compound, case, theory, remark, log10 of the reaction rate per free site in s⁻¹ from the gas phase at 1 Torr and 25 °C, log10 of the reaction rate per free site in s⁻¹ from the gas phase at 1 Torr and 250 °C, log10 of the reaction rate per free site in s⁻¹ from the gas phase at 1 Torr and 600 °C, decadic logarithm of the barrier-crossing rate constant in s⁻¹ from the adsorbed state at 25 °C, decadic logarithm of the barrier-crossing rate constant in s⁻¹ from the adsorbed state at 250 °C, decadic logarithm of the barrier-crossing rate constant in s⁻¹ from the adsorbed state at 600 °C
"Si(110), with one H on each top Si atom", "etch step Cl2(g) → Cl (on a further H) + Cl (on the site's own Si and its neighbour Si), with the surface's Si-Si (the named bond) and Si-H parted, which frees HCl (the first reaction of Cl2 near the Si-Si chain bond of (*Si)(*SiH)SiCl2; once the site has reacted with 1 HCl), 1.25 nm² cell", transition-state theory on r2SCAN+rVV10, this method missed its lab check on barriers; another bond may react more easily, -0.8, 0.7, 1.6, 5.2, 8.2, 9.8